## Ca2Pt2Ga [Immm, #71]
r2SCAN results
volumetric mass density: 8.496 g/cm³
average nearest-neighbour interatomic distance: 2.751 Å
lattice constant a: 4.194 Å
unit-cell parameter b: 5.667 Å
lattice constant c: 8.881 Å
avg. NN distance at the Ga site (4 neighbors): 2.547 Å

## Ga4Al2PSb5 [P3m1, #156]
r2SCAN results
lattice constant a: 4.275 Å
lattice constant c: 20.93 Å
volumetric mass density: 4.875 g/cm³
average nearest-neighbour interatomic distance: 2.583 Å

## VTi2Se6 [R-3, #148]
HSE06+D3(BJ) results
heat of formation: -1.14 eV/atom

## Nb2V3Al [R-3m]
r²SCAN+D3(BJ) results
electronic density of states near the Fermi level (within about 0.4 eV): 1.021 states/eV per atom

## Cu2ZrAs2 [P-3m1, #164]
PBEsol results
elastic constant C33: 189.9 GPa
elastic constant C44: 18.40 GPa
polycrystalline Poisson's ratio ν (Hill average): 0.369
polycrystalline longitudinal sound velocity: 4.860 km s⁻¹
shear sound speed (polycrystalline): 2.216 km s⁻¹
θD^el: 291.1 K

## SrTiBr6 [R-3m, #166]
rev-vdW-DF2 results
orientationally averaged effective hole mass (harmonic average): 2.350 m₀
elastic constant C11: 8.30 GPa
elastic constant C12: 4.27 GPa
elastic constant C13: 12.23 GPa
elastic constant C33: 53.92 GPa

## C49 ZrSi2, at 6 GPa
PBEsol results
electronic density of states near the Fermi level (within about 0.2 eV): 0.202 states/eV per atom

## CdPbTeO6 [P312, #149]
BEEF-vdW results
electron effective mass: 0.18 m₀

## Ti3Ag [Pm-3n, #223], -1% biaxial strain parallel to (001)
PBEsol results
electronic density of states near the Fermi level (within about 0.2 eV): 1.179 states/eV per atom
strain energy per atom: 2.723 meV per atom
mean biaxial stress (tension positive): -2.749 GPa

## Nb2CrMn [Fm-3m, #225], -2% [001] uniaxial strain
HSE06 results
lowest zone-centre optic mode frequency (negative when imaginary): 236.4 cm⁻¹

## NaAgZnSiTe4 [I-4, #82]
HISS results
theoretical minimum direct band gap: 2.574 eV

## Ba2CaWO6 [I4/m, #87]
PET-OMAD-S (machine-learned potential) results
K0: 117 GPa